Simulation summary

compound	symmetry	theory	result
PrAsTe	Pnma	the study of doping limits (r2SCAN, against HSE06's band edges)	n-type Fermi-level limit below E_C -0.689 eV; p-type pinning energy relative to the VBM -0.43 eV
Ca₂Zr₃O₈	C2/m	the study of doping limits (r2SCAN, against HSE06's band edges)	n-type Fermi-level limit below E_C 0.02 eV; p-type pinning energy relative to the VBM 1.82 eV
ZnSnSbP	Cc	the study of doping limits (r2SCAN+rVV10, against HSE06's band edges)	n-type Fermi-level limit below E_C 0.27 eV; p-type pinning energy relative to the VBM -0.31 eV
Nd2As4O9	P-1	the study of doping limits (r2SCAN, against HSE06's band edges)	n-type Fermi-level limit below E_C 1.54 eV
MgCdZn₂S₄	I4̄2m	the study of doping limits (r2SCAN, against HSE06's band edges)	n-type Fermi-level limit below E_C -0.08 eV; p-type pinning energy relative to the VBM 0.08 eV; larger of the doping-limit offsets E_C − E_lim(n) and E_lim(p) − E_V 0.08 eV
Ga2SiSe	I-42d	the study of doping limits (r2SCAN+rVV10, against HSE06's band edges)	n-type Fermi-level limit below E_C 0.51 eV; p-type pinning energy relative to the VBM 0.32 eV
Dy₂SnS₅	Pbam	the study of doping limits (r2SCAN, against HSE06's band edges)	n-type Fermi-level limit below E_C -0.65 eV; p-type pinning energy relative to the VBM 0.02 eV
Bi4As2S3	P-3m1	the study of doping limits (r2SCAN+rVV10, against HSE06's band edges)	n-type Fermi-level limit below E_C 0.13 eV; p-type pinning energy relative to the VBM 0.84 eV
Ca₅Sb₂Te₂	Cmce	the study of doping limits (r2SCAN+rVV10, against HSE06's band edges)	n-type Fermi-level limit below E_C 0.69 eV; p-type pinning energy relative to the VBM -0.44 eV; min(n-type doping limit below CBM, p-type doping limit above VBM) -0.44 eV
Y₃ONS₂	C2/m	the study of doping limits (r2SCAN, against HSE06's band edges)	n-type Fermi-level limit below E_C 0.01 eV; p-type pinning energy relative to the VBM 1.89 eV
MgHg₃Te₄	P4̄3m	the study of doping limits (r2SCAN+rVV10, against HSE06's band edges)	n-type Fermi-level limit below E_C -0.23 eV; p-type pinning energy relative to the VBM -0.01 eV
monoclinic strontium orthosilicate	-	the study of doping limits (r2SCAN, against HSE06's band edges)	n-type Fermi-level limit below E_C 0.86 eV
HgGa₄P₄Se	R3m	the study of doping limits (r2SCAN, against HSE06's band edges)	n-type Fermi-level limit below E_C 0.637 eV; p-type pinning energy relative to the VBM 0.54 eV
molybdenum sulfide selenide	P3̄m1	the study of doping limits (r2SCAN+rVV10, against HSE06's band edges)	n-type Fermi-level limit below E_C -0.92 eV; p-type pinning energy relative to the VBM -0.99 eV
post-perovskite CaPtO₃	-	the study of doping limits (r2SCAN, against HSE06's band edges)	n-type Fermi-level limit below E_C 0.51 eV; p-type pinning energy relative to the VBM -0.78 eV
chalcopyrite silver gallium selenide	-	the study of doping limits (r2SCAN+rVV10, against HSE06's band edges)	n-type Fermi-level limit below E_C 0.43 eV; p-type pinning energy relative to the VBM -0.23 eV
Ga₄GeAs₂Se	I4̄2m	the study of doping limits (r2SCAN+rVV10, against HSE06's band edges)	n-type Fermi-level limit below E_C 0.59 eV; p-type pinning energy relative to the VBM 0.31 eV
Ca₂ZrO₄	Pbam	the study of doping limits (r2SCAN, against HSE06's band edges)	n-type Fermi-level limit below E_C 0.35 eV; p-type pinning energy relative to the VBM 1.56 eV
NaCuZrSe₃	Pnma	the study of doping limits (r2SCAN+rVV10, against HSE06's band edges)	n-type Fermi-level limit below E_C -0.03 eV
orthorhombic distrontium germanide	Pnma	the study of doping limits (r2SCAN, against HSE06's band edges)	n-type Fermi-level limit below E_C -0.60 eV; p-type pinning energy relative to the VBM -0.30 eV
Mg4TeSe3	R3m	the study of doping limits (r2SCAN+rVV10, against HSE06's band edges)	n-type Fermi-level limit below E_C -0.62 eV; p-type pinning energy relative to the VBM -0.07 eV
CdZn₂Te₃	Cc	the study of doping limits (r2SCAN, against HSE06's band edges)	n-type Fermi-level limit below E_C 0.07 eV; p-type pinning energy relative to the VBM -0.44 eV
wurtz-kesterite Li₂ZnSnS₄	-	the study of doping limits (r2SCAN, against HSE06's band edges)	n-type Fermi-level limit below E_C 0.97 eV; p-type pinning energy relative to the VBM 0.89 eV; larger of the doping-limit offsets E_C − E_lim(n) and E_lim(p) − E_V 0.97 eV
SrGeSe₂	P2₁/c	the study of doping limits (r2SCAN, against HSE06's band edges)	n-type Fermi-level limit below E_C 0.68 eV
Au₂Ga₂Te₃Se	C2	the study of doping limits (r2SCAN+rVV10, against HSE06's band edges)	n-type Fermi-level limit below E_C 0.278 eV
ZnIn₂SnO₆	R3	the study of doping limits (r2SCAN, against HSE06's band edges)	n-type Fermi-level limit below E_C -0.81 eV; p-type pinning energy relative to the VBM 2.43 eV; min(n-type doping limit below CBM, p-type doping limit above VBM) -0.81 eV
ilmenite cadmium metastannate	R3̄	the study of doping limits (r2SCAN, against HSE06's band edges)	n-type Fermi-level limit below E_C -1.46 eV; p-type pinning energy relative to the VBM 1.79 eV; min(n-type doping limit below CBM, p-type doping limit above VBM) -1.46 eV
Ca₄Sb₂Te	I4̄2d	the study of doping limits (r2SCAN+rVV10, against HSE06's band edges)	n-type Fermi-level limit below E_C 0.93 eV; p-type pinning energy relative to the VBM -0.05 eV; min(n-type doping limit below CBM, p-type doping limit above VBM) -0.05 eV
tetragonal garnet calcium metagermanate	-	the study of doping limits (r2SCAN, against HSE06's band edges)	n-type Fermi-level limit below E_C 0.36 eV; p-type pinning energy relative to the VBM 1.93 eV
Li₂Ba₄Cd₃P₆	Cmcm	the study of doping limits (r2SCAN, against HSE06's band edges)	n-type Fermi-level limit below E_C 0.344 eV; p-type pinning energy relative to the VBM 0.03 eV
stannite Ag2CdGeSe4	I-42m	the study of doping limits (r2SCAN, against HSE06's band edges)	n-type Fermi-level limit below E_C -0.04 eV; p-type pinning energy relative to the VBM 0.19 eV
CsBaAsS₄	Pnma	the study of doping limits (r2SCAN, against HSE06's band edges)	n-type Fermi-level limit below E_C 0.56 eV